First-principles data

Calculations on a Ga atom (bonded to 4 O; 3.48 Å from the defect) at interstitial H (charge -1; as H on metal; nearest metals Ga at 1.5 Å, Ga at 2.7 Å, Ga at 2.9 Å, In at 3.2 Å and Ga at 3.3 Å) in amorphous ternary oxide containing indium and gallium in a mole ratio of 1 to 5 with r2SCAN meta-GGA (remark: such values missed their lab check; a learned potential made the glass; usually not the lowest form at this charge; includes a lasting rearrangement of the glass) yield a ⁷¹Ga quadrupolar coupling constant C_Q of -11.4 MHz and an asymmetry ηQ of the quadrupole coupling tensor of 0.57.

With HSE06 on r²SCAN geometries, we obtain for a Ga atom (bonded to 5 O; to 4 O without the defect; 2.43 Å from the defect) at interstitial H (charge -1; as a hydroxyl; nearest metals Ga at 2.4 Å, Ga at 2.4 Å, Ga at 2.6 Å, Ga at 2.6 Å and Ga at 2.6 Å) in non-crystalline Ga₂O₃ (remark: such values missed their lab check; a learned potential made the glass; metals trap two of the electrons; includes a lasting rearrangement of the glass) a ⁷¹Ga quadrupolar coupling constant C_Q of 4.0 MHz.

Calculations on a Ga atom (bonded to 6 O; 3.77 Å from the defect) at interstitial H (charge +1; as a hydroxyl; nearest metals Ga at 2.5 Å, Ga at 2.6 Å, Ga at 2.6 Å, Ga at 3.1 Å and Ga at 3.2 Å) in amorphous In-Ga-Zn-O (In:Ga:Zn = 1:4:1) with HSE06 on r²SCAN geometries (remark: such values missed their lab check; a learned potential made the glass) yield a ⁷¹Ga quadrupolar coupling constant C_Q of 21.5 MHz.

With HSE06 on r²SCAN geometries, we obtain for a Ga atom (neighbours O at 1.78, 1.79, 1.83 and 1.93 Å; nearest metal In at 3.02 Å; 2.43 Å from the defect) at interstitial H (charge +1; as a hydroxyl; nearest metals Ga at 2.2 Å, Ga at 2.4 Å, Ga at 2.7 Å, Ga at 2.7 Å and Ga at 2.8 Å) in amorphous ternary oxide containing indium and gallium in a mole ratio of 1 to 2 (remark: such values missed their lab check; a learned potential made the glass; includes a lasting rearrangement of the glass) a ⁷¹Ga quadrupolar coupling constant C_Q of 30.8 MHz and an asymmetry ηQ of the quadrupole coupling tensor of 0.17.

Calculations on a Ga atom (bonded to 5 O at 1.85 to 2.12 Å) in amorphous ternary oxide containing indium and gallium in a mole ratio of 1 to 1 (pristine, quenched model 6) with r2SCAN meta-GGA (remark: such values missed their lab check; a learned potential made the glass) yield a ⁷¹Ga quadrupolar coupling constant C_Q of -29.7 MHz and an asymmetry ηQ of the quadrupole coupling tensor of 0.60.

Calculations on a Ga atom (bonded to 4 O; 3.59 Å from the defect) at an O vacancy holding two H (charge +2; as one H on metal and a hydroxyl; the missing O was bonded to 2 Ga and 1 Zn; nearest metals Ga at 1.8 Å, Ga at 1.9 Å, Zn at 3.2 Å, Ga at 3.4 Å and Ga at 3.5 Å) in amorphous Ga-Zn oxide (Ga:Zn = 2:1) with r2SCAN meta-GGA (remark: such values missed their lab check; a learned potential made the glass) yield a ⁷¹Ga quadrupolar coupling constant C_Q of 5.8 MHz and an asymmetry ηQ of the quadrupole coupling tensor of 0.59.

Calculations on a Ga atom (bonded to 4 O; 2.96 Å from the defect) at an O vacancy with one H 2.8 Å away (charge -1; as H on metal; the missing O was bonded to 4 In; the metals nearest to the vacant site are In at 1.7 Å, In at 2.0 Å, In at 2.2 Å, In at 2.4 Å and Ga at 3.4 Å) in amorphous In-Ga-Zn-O (In:Ga:Zn = 3:2:1) with r2SCAN meta-GGA (remark: such values missed their lab check; a learned potential made the glass; it may ionize in a larger cell; metals trap two of the electrons, and in HSE06 such forms are almost never as stable as charge +1) yield a ⁷¹Ga quadrupolar coupling constant C_Q of 16.8 MHz and an asymmetry ηQ of the quadrupole coupling tensor of 0.20.

With r2SCAN meta-GGA, we obtain for a Ga atom (bonded to 4 O; 2.06 Å from the defect) at an O vacancy (charge +2; the missing O was bonded to 2 Ga and 1 Zn; nearest metals Zn at 1.5 Å, Ga at 2.1 Å, Ga at 2.9 Å, Zn at 3.1 Å and Ga at 3.3 Å) in amorphous Ga-Zn oxide (Ga:Zn = 1:1) (remark: such values missed their lab check; a learned potential made the glass; includes a lasting rearrangement of the glass) a ⁷¹Ga quadrupolar coupling constant C_Q of 14.9 MHz and an asymmetry ηQ of the quadrupole coupling tensor of 0.82.

Calculations on a Ga atom (bonded to 4 O; 3.93 Å from the defect) at an O vacancy (charge +2; the missing O was bonded to 4 In; nearest metals In at 2.2 Å, In at 2.4 Å, In at 2.5 Å, In at 2.7 Å and In at 3.6 Å) in amorphous In-Ga-Zn oxide (In:Ga:Zn = 4:1:1) with r2SCAN meta-GGA (remark: such values missed their lab check; a learned potential made the glass; the sign means little, as η is near 1) yield a ⁷¹Ga quadrupolar coupling constant C_Q of -8.3 MHz and an asymmetry ηQ of the quadrupole coupling tensor of 0.91.

Calculations on a Ga atom (bonded to 4 O; 3.94 Å from the defect) (the higher in coupling of 2 such) at an O vacancy (charge +2; the missing O was bonded to 3 Ga; nearest metals Ga at 2.1 Å, Ga at 2.6 Å, Ga at 2.7 Å, Ga at 2.9 Å and Ga at 3.8 Å) in amorphous ternary oxide containing gallium and zinc in a mole ratio of 5 to 1 with r2SCAN meta-GGA (remark: such values missed their lab check; a learned potential made the glass; includes a lasting rearrangement of the glass) yield a ⁷¹Ga quadrupolar coupling constant C_Q of 23.6 MHz and an asymmetry ηQ of the quadrupole coupling tensor of 0.34.

With r2SCAN meta-GGA, we obtain for a Ga atom (bonded to 4 O; 3.85 Å from the defect) at an O vacancy with one H 3.7 Å away (charge -1; as H on metal; the missing O was bonded to 1 In, 1 Ga and 1 Zn; the metals nearest to the vacant site are In at 2.2 Å, In at 2.6 Å, Ga at 3.3 Å, Zn at 3.6 Å and Ga at 3.8 Å) in amorphous In-Ga-Zn oxide (In:Ga:Zn = 2:1:1) (remark: such values missed their lab check; a learned potential made the glass; it may ionize in a larger cell; metals trap two of the electrons, and in HSE06 such forms are almost never as stable as charge +1; includes a lasting rearrangement of the glass) a ⁷¹Ga quadrupolar coupling constant C_Q of 10.1 MHz and an asymmetry ηQ of the quadrupole coupling tensor of 0.52.

Calculations on a Ga atom (neighbours O at 1.80, 1.84, 1.86 and 1.94 Å; nearest metal In at 3.11 Å; 3.66 Å from the defect) at an O vacancy (charge +2; the missing O was bonded to 4 In; nearest metals In at 1.8 Å, In at 2.3 Å, In at 2.5 Å, In at 2.8 Å and Ga at 3.5 Å) in amorphous ternary oxide containing indium and gallium in a mole ratio of 2 to 1 with r2SCAN meta-GGA (remark: such values missed their lab check; a learned potential made the glass; includes a lasting rearrangement of the glass) yield a ⁷¹Ga quadrupolar coupling constant C_Q of -20.1 MHz and an asymmetry ηQ of the quadrupole coupling tensor of 0.82.

Calculations on a Ga atom (with a share of the trapped electrons; neighbours O at 1.95, 2.01 and 2.14 Å; nearest metal Zn at 2.51 Å; 1.68 Å from the defect) at an O vacancy (charge 0; the missing O was bonded to 1 In, 1 Ga and 1 Zn; nearest metals Ga at 1.7 Å, Zn at 1.7 Å, In at 2.9 Å, Ga at 3.1 Å and Ga at 3.2 Å) in amorphous In-Ga-Zn oxide (In:Ga:Zn = 1:2:1) with LAK on r²SCAN geometries (remark: such values missed their lab check; a learned potential made the glass; includes a lasting rearrangement of the glass) yield a ⁷¹Ga quadrupolar coupling constant C_Q of -34.8 MHz and an asymmetry ηQ of the quadrupole coupling tensor of 0.71.

With r2SCAN meta-GGA, we obtain for a Ga atom (bonded to 4 O; 2.93 Å from the defect) at an O vacancy holding one H (charge +1; as H on metal; the missing O was bonded to 1 Ga and 3 Zn; nearest metals Zn at 1.8 Å, Zn at 2.0 Å, Zn at 2.3 Å, Ga at 2.9 Å and Zn at 3.4 Å) in amorphous In-Ga-Zn-O (In:Ga:Zn = 2:1:3) (remark: such values missed their lab check; a learned potential made the glass; the sign means little, as η is near 1) a ⁷¹Ga quadrupolar coupling constant C_Q of -15.9 MHz and an asymmetry ηQ of the quadrupole coupling tensor of 0.95.

Calculations on a Ga atom (bonded to 5 O at 1.83 to 2.22 Å) in amorphous In-Ga-Zn-O (In:Ga:Zn = 2:3:1) (pristine, quenched model 3) with r2SCAN meta-GGA (remark: such values missed their lab check; a learned potential made the glass) yield a ⁷¹Ga quadrupolar coupling constant C_Q of -18.5 MHz and an asymmetry ηQ of the quadrupole coupling tensor of 0.27.